| Formula | Symmetry | System | Functional | Remark | Result |
|---|---|---|---|---|---|
| Y6CSe5 | C2/m | neutral Se interstitial, 36-atom cell | r²SCAN+SOC | - | average DOS within approximately ±0.4 eV of the Fermi level 0.333 states/eV per atom |
| D019 SnNi3 | - | - | revTPSS | doubtful: the average over energy may be far from the value at the Fermi level itself, and can even change the other way | average DOS within approximately ±0.4 eV of the Fermi level 0.829 states/eV per atom |
| monoclinic Hf5YN6 | C2/m, No. 12 | - | PBEsol | - | average DOS within approximately ±0.4 eV of the Fermi level 0.270 states/eV per atom; modulus of rigidity (Hill average) 167.7 GPa; Hill-averaged Young's modulus 415.0 GPa; ν_VRH 0.238; v_L (polycrystal) 6.239 km/s; S-wave velocity of the polycrystalline material 3.660 km/s |
| RuO2 | P42/mnm | Se substituting for O, 1 in 16 | r²SCAN | - | average DOS within approximately ±0.4 eV of the Fermi level 0.585 states/eV per atom |
| B20 NiSi | P213 | Be substituting for Si, 12.5% Be | PBEsol | - | average DOS within approximately ±0.4 eV of the Fermi level 0.289 states/eV per atom |
| β-Mn-type Al2Mo3C | - | vanadium atom occupying a Mo lattice site, sublattice concentration 1/12 | MGGAC | - | average DOS within approximately ±0.4 eV of the Fermi level 0.594 states/eV per atom |
| triclinic Fe10O11 | P-1, No. 2 | Os atom occupying a Fe lattice site (site 3 of 5), sublattice concentration 1/20 | SOGGA11 | not the ground state | average DOS within approximately ±0.4 eV of the Fermi level 0.693 states/eV per atom; spin polarization P close to the Fermi level -48.83 %; total spin moment per cell 79.53 Bohr magnetons; maximum atom-resolved spin moment 3.745 Bohr magnetons |
| tetragonal SnNiHf4 | P4/mcc, No. 124 | Bi atom occupying a Sn lattice site, sublattice concentration 1/4 | r²SCAN+SOC | - | average DOS within approximately ±0.4 eV of the Fermi level 0.947 states/eV per atom |
| MgRhZn | I4mm | Cd substituting for Mg, 1 in 9 | PBEsol | - | average DOS within approximately ±0.4 eV of the Fermi level 0.295 states/eV per atom |
| cubic AlCo2Ta | Fm-3m, No. 225 | Si atom occupying an Al lattice site, sublattice concentration 1/8 | optB86b-vdW | - | average DOS within approximately ±0.4 eV of the Fermi level 0.628 states/eV per atom; spin polarization P close to the Fermi level -17.77 %; total spin moment per cell 15.12 Bohr magnetons; maximum atom-resolved spin moment 0.935 Bohr magnetons |
| hexagonal Fe2Mn3Si3 | P63/mcm, No. 193 | - | PBEsol | - | average DOS within approximately ±0.4 eV of the Fermi level 1.074 states/eV per atom; spin polarization P close to the Fermi level -3.13 %; maximum atom-resolved spin moment 0.815 Bohr magnetons |
| tetragonal VNbGe2Sb2 | P4mm, No. 99 | neutral Nb vacancy, periodic cell with 24 atoms | MS-B86bl | - | average DOS within approximately ±0.4 eV of the Fermi level 0.371 states/eV per atom |